Calculated properties

gaseous BEt, name: ethylboron by binary-encounter-Bethe (BEB) theory on Hartree-Fock orbitals with an ωB97M-V threshold (remark: this method missed its lab check) -> maximum total electron-impact ionization cross section 7.70 Å²
gaseous GeCl3(OSiMe3), name: trichloro(trimethylsiloxy)germane by binary-encounter-Bethe (BEB) theory on G0W0 levels//ωB97X-D3(BJ) (remark: this method missed its lab check) -> maximum total electron-impact ionization cross section 26.8 Å²